| Crystal | Space group | Case | Method | Remark | Result |
|---|---|---|---|---|---|
| V2AlC | P63/mmc | Ir on V's site | PBEsol on r2SCAN geometries | not checked against measurements | heat of solution of iridium (references: bulk Ir and bulk V) 1.46 eV |
| boron-doped amorphous silica (4 B per 15 Si, Si₃₀B₈O₇₂ supercell) | - | one triplet O2 molecule, lowest-energy interstitial site of one cell, centre 3.15 Å from the nearest pristine host atom, shortest nonbonded contact O···O 3.18 Å | PBE0-D3(BJ) on r2SCAN+rVV10 geometries | not checked against measurements; the glass is a bond-switching model; the search can miss sites where the gas takes an electron or reacts | incorporation energy E_inc (free-gas reference, negative means bound) -0.24 eV |